DFT results

| Compound | Case | Method | Remark | Enthalpy relative to the separated reactants at 298 K [kJ/mol] |
|---|---|---|---|---|
| intermediate formed when H₂ oxidatively adds to Co(CO)₃ in the gas phase to afford CoH₂(CO)₃ | doublet, with both the old and the new bonds | ωB97M-V//ωB97X-D3(BJ) | not checked against measurements | -32.2 |